First-principles data

Task: estimate the SCAN+rVV10 result for NbW₄Mo₅ intermetallic (space group P4/mmm, #123).
Answer: calculated bandgap 0.00 eV

Task: estimate the revTPSS result for UWN4 (space group P4/mmm) (+1.5% biaxial strain in the (001) plane).
Answer: calculated bandgap 0.00 eV

Task: estimate the DFT-PBEsol result for Mo₆Ni₇ intermetallic (space group R3̄m, #166) (uniaxial strain ∥ [11̄00]: +1%).
Answer: calculated bandgap 0.00 eV

Q: What does HSE12 give for C₂Br₆Zn (space group P2₁/c, #14) (at 2 gigapascals)?
A: The calculated bandgap is 3.77 eV.

Task: estimate the hybrid DFT (HSE06) result for Mg₃CdHf₄Co₆ intermetallic (space group Pm, #6).
Answer: calculated bandgap 0.00 eV

Task: estimate the DFT (LDA) result for B2 NiMn (space group Pm3̄m, #221) (under biaxial strain of +1% in the (001) plane, other dimensions fixed).
Answer: calculated bandgap 0.00 eV
Experimentally, unstrained NiMn (L1_0, P4/mmm) has a band gap of 0 eV (a metal, no gap).

Q: What does HSE06+D3(BJ) give for C₃H₆O (space group P2₁/c, #14) (at 6 gigapascals)?
A: The calculated bandgap is 5.19 eV.

Task: estimate the DFT-PBEsol result for MgSc₂GeN₄ (space group I4̄2m, #121) (uniaxial strain ∥ [100]: -1%).
Answer: calculated bandgap 2.69 eV

Q: What does hybrid DFT (HSE06) give for MnPt₅Zn₄ intermetallic (space group P4/mmm, #123)?
A: The calculated bandgap is 0.00 eV.

Task: estimate the DFT (r2SCAN) result for SiMnSe₄ (space group C2/m, #12) (same cell size and shape as TiMnSe₄).
Answer: calculated bandgap 0.00 eV

Task: estimate the hybrid DFT (HSE06) result for YSO (space group P1).
Answer: calculated bandgap 3.03 eV

Q: What does DD-r2SCANH give for Ag₂CaCl₄ (silver calcium chloride) (space group C2/m, #12)?
A: The calculated bandgap is 5.16 eV.

Q: What does DFT (LDA) give for C₆H₈N₁₀O₁₀ (space group P1̄, #2) (biaxially strained by +0.8% in the (010) plane)?
A: The calculated bandgap is 2.50 eV.

Q: What does PBEsol+DMFT give for CoAl₃ intermetallic (space group P6₃/mmc, #194) (uniaxial strain ∥ [0001]: +2.25%)?
A: The calculated bandgap is 0.00 eV.

Task: estimate the r2SCAN+SOC result for Au₉CuAg₂ intermetallic (space group Cmmm, #65) (at 4 gigapascals).
Answer: calculated bandgap 0.00 eV

Q: What does B1WC give for ZnCdGe₂P₂As₂ (space group C2, #5) (shear strain of +4.5% between the [010] and [100] directions)?
A: The calculated bandgap is 1.08 eV.